compound & space group & case & theory & remark & result & experimental value \\
\hline
ThTe & Pm-3m & partner: MgO(001) & r2SCAN+rVV10 & - & r2SCAN+rVV10 work of adhesion to MgO(001) 0.63 J m⁻² & - \\
P-4m2 CdZnTe2(001) [zincblende (100)] on Fm-3m LiBr(100) & - & - & r2SCAN+rVV10 with HSE06 band edges & - & E$_{v}$(CdZnTe$_{2}$) - E$_{v}$(LiBr) 2.32 eV; E$_{c}$(CdZnTe$_{2}$) - E$_{c}$(LiBr) -2.28 eV & - \\
Pt$_{5}$Se$_{4}$(001) on top of cubic GaN(100), lattice match 2 & - & - & r2SCAN+rVV10 & - & shortest nearest-neighbor distance across the interface 1.80 Å; interfacial dipole shift -2.23 eV & - \\
HfO$_{2}$(011) (Pbca)/ZnO(11$\bar{2}$0), lattice match 2 & - & - & r2SCAN+rVV10 with HSE06 band edges & - & E$_{v}$(HfO$_{2}$) - E$_{v}$(ZnO) -0.901 eV; E$_{c}$(HfO$_{2}$) - E$_{c}$(ZnO) 2.59 eV & the interface of ZnO with HfO2: conduction band offset 2.29 eV (HfO2's edge is the higher) \\
TiAl(101) in contact with Al-terminated Ti$_{3}$AlC$_{2}$(0001) & - & - & r2SCAN+rVV10 & - & ideal work of separation 3.11 J m⁻²; interfacial work of adhesion (bounded above by 2γ of the metal) 3.11 J m⁻²; contact angle θ 58.6 deg; interfacial separation 2.35 Å & - \\
Fm-3m Pt(100) on Fm-3m VN(100) & - & - & r2SCAN+rVV10 & - & ideal work of separation 2.73 J m⁻²; shortest nearest-neighbor distance across the interface 2.04 Å; work function difference (Pt minus VN) 1.97 eV & - \\
CdBr2 on GaSe & - & - & r2SCAN+rVV10 with HSE06 band edges & this method failed a lab check: barrier for holes & E$_{v}$(GaSe) - E$_{v}$(CdBr$_{2}$) 1.57 eV & - \\
LaSe(100) on top of TiC(100) & - & - & r2SCAN+rVV10 & - & ideal work of separation 1.43 J m⁻²; shortest nearest-neighbor distance across the interface 2.75 Å; work function difference (LaSe minus TiC) -2.28 eV & - \\